At the DFT-r2SCAN level, orthorhombic BiIn₂S₂Se₂ (Imma) shows a mean density of states in a window of roughly ±0.4 eV centred on EF of 0.245 states/eV per atom. At the HISS level, a (100) slab of tetragonal AgBaCuSb₂ (P4/nmm) (thickness t = 4.7 Å) (remark: doubtful: it includes the strain energy of another functional's geometry) shows a surface energy γ of 0.64 J/m2.